Calculated properties

According to r2SCAN+rVV10, GeLa₂Te (#160) has an electron effective mass for density of states calculations of 0.66 m_0, an effective density of states for electrons at T = 300 K of 1.3e+19 cm^-3, an energy difference between the first and second conduction bands of 1.86 eV, an effective hole mass of 0.34 m_0, a valence-band density-of-states effective mass of 1.3 m_0 and an effective density of states in the valence band at 300 K of 3.7e+19 cm^-3.
According to r2SCAN meta-GGA, Tb4GaSbS9 (Aea2) has an electron effective mass for density of states calculations of 3.1 m_0, an effective density of states for electrons at T = 300 K of 1.4e+20 cm^-3, an energy difference between the first and second conduction bands of 0.00 eV, an effective hole mass of 2.7 m_0, a valence-band density-of-states effective mass of 4.9 m_0 and an effective density of states in the valence band at 300 K of 2.8e+20 cm^-3.
At the r2SCAN meta-GGA level, KBC4N4 (I41/a) shows an electron effective mass for density of states calculations of 19 m_0, an effective density of states for electrons at T = 300 K of 2.1e+21 cm^-3, an energy difference between the first and second conduction bands of 0.00 eV, an effective hole mass of 12 m_0, a valence-band density-of-states effective mass of 20 m_0 and an effective density of states in the valence band at 300 K of 2.3e+21 cm^-3.
According to r2SCAN meta-GGA, black dioptase (CuO₃Si) has an electron effective mass for density of states calculations of 11 m_0, an effective density of states for electrons at T = 300 K of 9.3e+20 cm^-3, a ΔE to next CB (same spin) of 0.00 eV, an effective hole mass of 12 m_0, a valence-band density-of-states effective mass of 6.5 m_0 and an effective density of states in the valence band at 300 K of 4.1e+20 cm^-3.
At the r2SCAN+rVV10 level, LiSe₄Tl₂U (#10) shows an electron effective mass for density of states calculations of 5.7 m_0, an effective density of states for electrons at T = 300 K of 3.4e+20 cm^-3, a ΔE to next CB (same spin) of 0.08 eV, an effective hole mass of 1.1 m_0, a valence-band density-of-states effective mass of 2.2 m_0 and an effective density of states in the valence band at 300 K of 7.9e+19 cm^-3.
At the r2SCAN+rVV10 level, CeClS₂Tl (#11) shows an electron effective mass for density of states calculations of 28 m_0, an effective density of states for electrons at T = 300 K of 3.7e+21 cm^-3, an energy difference between the first and second conduction bands of 0.00 eV, an effective hole mass of 1.1 m_0, a valence-band density-of-states effective mass of 1.9 m_0 and an effective density of states in the valence band at 300 K of 6.6e+19 cm^-3.
According to r2SCAN meta-GGA, CsO₃RbTi (#15) has an electron effective mass for density of states calculations of 14 m_0, an effective density of states for electrons at T = 300 K of 1.3e+21 cm^-3, an energy difference between the first and second conduction bands of 0.03 eV, an effective hole mass of 2.1 m_0, a valence-band density-of-states effective mass of 4.8 m_0 and an effective density of states in the valence band at 300 K of 2.6e+20 cm^-3.
At the r2SCAN+rVV10 level, Rb₂C₆O₄Br₂·2H₂O (#14) shows an electron effective mass for density of states calculations of 11 m_0, an effective density of states for electrons at T = 300 K of 9.4e+20 cm^-3, an energy difference between the first and second conduction bands of 0.00 eV, an effective hole mass of 3.8 m_0, a valence-band density-of-states effective mass of 10 m_0 and an effective density of states in the valence band at 300 K of 8.5e+20 cm^-3.
At the r2SCAN meta-GGA level, Gd₃O₆Y (#148) shows an electron effective mass for density of states calculations of 0.62 m_0, an effective density of states for electrons at T = 300 K of 1.2e+19 cm^-3, a ΔE to next CB (same spin) of 0.51 eV, an effective hole mass of 11 m_0, a valence-band density-of-states effective mass of 19 m_0 and an effective density of states in the valence band at 300 K of 2.1e+21 cm^-3.
At the r2SCAN meta-GGA level, Cs2NaPuF6 (Fm-3m) shows an electron effective mass for density of states calculations of 32 m_0, an effective density of states for electrons at T = 300 K of 4.6e+21 cm^-3, a ΔE to next CB (same spin) of 0.00 eV, an absolute energy difference between the majority- and minority-spin conduction band edges of 1.27 eV, a valence-band density-of-states effective mass of 32 m_0 and an effective density of states in the valence band at 300 K of 4.5e+21 cm^-3.
According to r2SCAN+rVV10, BiCeSe₄Tl₂ (#10) has an electron effective mass for density of states calculations of 0.22 m_0, an effective density of states for electrons at T = 300 K of 2.5e+18 cm^-3, a ΔE to next CB (same spin) of 0.19 eV, an absolute energy difference between the majority- and minority-spin conduction band edges of 0.08 eV, a valence-band density-of-states effective mass of 15 m_0 and an effective density of states in the valence band at 300 K of 1.5e+21 cm^-3.
According to r2SCAN meta-GGA, IrK₂NaO₄ (#82) has an electron effective mass for density of states calculations of 0.98 m_0, an effective density of states for electrons at T = 300 K of 2.4e+19 cm^-3, a ΔE to next CB (same spin) of 4.44 eV, an absolute energy difference between the majority- and minority-spin conduction band edges of 0.46 eV, an effective hole mass of 10 m_0 and a valence-band density-of-states effective mass of 9.9 m_0.
According to r2SCAN+rVV10, Cs3InSe3 (C2/m) has an electron effective mass for density of states calculations of 0.32 m_0, an effective density of states for electrons at T = 300 K of 4.5e+18 cm^-3, an energy difference between the first and second conduction bands of 0.74 eV, an effective hole mass of 5.8 m_0, a valence-band density-of-states effective mass of 7.6 m_0 and an effective density of states in the valence band at 300 K of 5.2e+20 cm^-3.
According to r2SCAN+rVV10, BaAg6Te4 (Cm) has an electron effective mass for density of states calculations of 0.11 m_0, an effective density of states for electrons at T = 300 K of 8.7e+17 cm^-3, an energy difference between the first and second conduction bands of 1.13 eV, an effective hole mass of 0.30 m_0, a valence-band density-of-states effective mass of 0.44 m_0 and an effective density of states in the valence band at 300 K of 7.4e+18 cm^-3.
According to r2SCAN meta-GGA, CrN (#194) has an electron effective mass for density of states calculations of 6.1 m_0, an effective density of states for electrons at T = 300 K of 3.8e+20 cm^-3, a ΔE to next CB (same spin) of 0.00 eV, an effective hole mass of 2.7 m_0, a valence-band density-of-states effective mass of 5.7 m_0 and an effective density of states in the valence band at 300 K of 3.4e+20 cm^-3.
At the r2SCAN meta-GGA level, Rb2Mg(CO3)2 (R-3m) shows an electron effective mass for density of states calculations of 1.5 m_0, an effective density of states for electrons at T = 300 K of 4.4e+19 cm^-3, an energy difference between the first and second conduction bands of 0.27 eV, an effective hole mass of 2.2 m_0, a valence-band density-of-states effective mass of 3.7 m_0 and an effective density of states in the valence band at 300 K of 1.7e+20 cm^-3.
According to r2SCAN+rVV10, C₈H₇NO₂S (#14) has an electron effective mass for density of states calculations of 3.5 m_0, an effective density of states for electrons at T = 300 K of 1.6e+20 cm^-3, an energy difference between the first and second conduction bands of 0.00 eV, an effective hole mass of 6.0 m_0, a valence-band density-of-states effective mass of 7.4 m_0 and an effective density of states in the valence band at 300 K of 5.1e+20 cm^-3.
According to r2SCAN+rVV10, Cl₆HOsTl (#8) has an electron effective mass for density of states calculations of 9.8 m_0, an effective density of states for electrons at T = 300 K of 7.7e+20 cm^-3, a ΔE to next CB (same spin) of 0.11 eV, an effective hole mass of 4.5 m_0, a valence-band density-of-states effective mass of 4.7 m_0 and an effective density of states in the valence band at 300 K of 2.5e+20 cm^-3.
According to r2SCAN meta-GGA, Hf₂N₂O (#9) has an electron effective mass for density of states calculations of 3.9 m_0, an effective density of states for electrons at T = 300 K of 1.9e+20 cm^-3, an energy difference between the first and second conduction bands of 0.23 eV, an effective hole mass of 1.7 m_0, a valence-band density-of-states effective mass of 4.1 m_0 and an effective density of states in the valence band at 300 K of 2.1e+20 cm^-3.
At the r2SCAN meta-GGA level, Na₃P₄ (#167) shows an electron effective mass for density of states calculations of 2.1 m_0, an effective density of states for electrons at T = 300 K of 7.7e+19 cm^-3, an energy difference between the first and second conduction bands of 0.04 eV, an effective hole mass of 2.0 m_0, a valence-band density-of-states effective mass of 5.1 m_0 and an effective density of states in the valence band at 300 K of 2.9e+20 cm^-3.
At the r2SCAN+rVV10 level, C₄H₁₀BN₃ (#14) shows an electron effective mass for density of states calculations of 7.1 m_0, an effective density of states for electrons at T = 300 K of 4.7e+20 cm^-3, an energy difference between the first and second conduction bands of 0.00 eV, an effective hole mass of 8.8 m_0, a valence-band density-of-states effective mass of 10 m_0 and an effective density of states in the valence band at 300 K of 8.4e+20 cm^-3.
At the r2SCAN meta-GGA level, Na₂O₅Si₂ (#14) shows an electron effective mass for density of states calculations of 0.51 m_0, an effective density of states for electrons at T = 300 K of 9.2e+18 cm^-3, an energy difference between the first and second conduction bands of 1.01 eV, an effective hole mass of 12 m_0, a valence-band density-of-states effective mass of 15 m_0 and an effective density of states in the valence band at 300 K of 1.5e+21 cm^-3.
At the r2SCAN+rVV10 level, Cl₆CsNa₂Tl₃ (#12) shows an electron effective mass for density of states calculations of 5.1 m_0, an effective density of states for electrons at T = 300 K of 2.9e+20 cm^-3, an energy difference between the first and second conduction bands of 0.10 eV, an effective hole mass of 2.3 m_0, a valence-band density-of-states effective mass of 4.9 m_0 and an effective density of states in the valence band at 300 K of 2.8e+20 cm^-3.
At the r2SCAN+rVV10 level, C₈H₈N₂OS (#2) shows an electron effective mass for density of states calculations of 9.4 m_0, an effective density of states for electrons at T = 300 K of 7.2e+20 cm^-3, an energy difference between the first and second conduction bands of 0.13 eV, an effective hole mass of 2.7 m_0, a valence-band density-of-states effective mass of 4.2 m_0 and an effective density of states in the valence band at 300 K of 2.1e+20 cm^-3.
At the r2SCAN+rVV10 level, C6H6AgNO2 (P21/c) shows an electron effective mass for density of states calculations of 6.8 m_0, an effective density of states for electrons at T = 300 K of 4.5e+20 cm^-3, an energy difference between the first and second conduction bands of 0.00 eV, an effective hole mass of 4.3 m_0, a valence-band density-of-states effective mass of 5.6 m_0 and an effective density of states in the valence band at 300 K of 3.4e+20 cm^-3.
According to r2SCAN meta-GGA, Ba₄O₁₂PoRu₃ (#12) has an electron effective mass for density of states calculations of 6.7 m_0, an effective density of states for electrons at T = 300 K of 4.4e+20 cm^-3, a ΔE to next CB (same spin) of 0.00 eV, an effective hole mass of 11 m_0, a valence-band density-of-states effective mass of 12 m_0 and an effective density of states in the valence band at 300 K of 1e+21 cm^-3.
According to r2SCAN+rVV10, AuCs₅P₂ (#194) has an electron effective mass for density of states calculations of 0.41 m_0, an effective density of states for electrons at T = 300 K of 6.7e+18 cm^-3, an energy difference between the first and second conduction bands of 0.39 eV, an effective hole mass of 1.2 m_0, a valence-band density-of-states effective mass of 2.4 m_0 and an effective density of states in the valence band at 300 K of 9.3e+19 cm^-3.
According to r2SCAN meta-GGA, Ho2UN4 (Pbam) has an electron effective mass for density of states calculations of 5.2 m_0, an effective density of states for electrons at T = 300 K of 3e+20 cm^-3, an energy difference between the first and second conduction bands of 0.00 eV, an effective hole mass of 1.3 m_0, a valence-band density-of-states effective mass of 1.3 m_0 and an effective density of states in the valence band at 300 K of 3.9e+19 cm^-3.
At the r2SCAN+U level, NiO₈P₂Sn (#11) shows an electron effective mass for density of states calculations of 0.61 m_0, an effective density of states for electrons at T = 300 K of 1.2e+19 cm^-3, a ΔE to next CB (same spin) of 0.67 eV, an effective hole mass of 26 m_0, a valence-band density-of-states effective mass of 15 m_0 and an effective density of states in the valence band at 300 K of 1.4e+21 cm^-3.
At the r2SCAN+rVV10 level, C11H8N2S (P21) shows an electron effective mass for density of states calculations of 3.8 m_0, an effective density of states for electrons at T = 300 K of 1.9e+20 cm^-3, an energy difference between the first and second conduction bands of 0.05 eV, an effective hole mass of 6.3 m_0, a valence-band density-of-states effective mass of 4.8 m_0 and an effective density of states in the valence band at 300 K of 2.7e+20 cm^-3.
According to r2SCAN+rVV10, BrCl₃Pu (#63) has an electron effective mass for density of states calculations of 3.9 m_0, an effective density of states for electrons at T = 300 K of 1.9e+20 cm^-3, a ΔE to next CB (same spin) of 0.00 eV, an absolute energy difference between the majority- and minority-spin conduction band edges of 1.31 eV, an effective hole mass of 3.4 m_0 and a valence-band density-of-states effective mass of 4.2 m_0.
At the r2SCAN meta-GGA level, Dion–Jacobson O₁₀RbSr₂Ta₃ shows an electron effective mass for density of states calculations of 0.88 m_0, an effective density of states for electrons at T = 300 K of 2.1e+19 cm^-3, an energy difference between the first and second conduction bands of 0.70 eV, an effective hole mass of 3.5 m_0, a valence-band density-of-states effective mass of 8.9 m_0 and an effective density of states in the valence band at 300 K of 6.6e+20 cm^-3.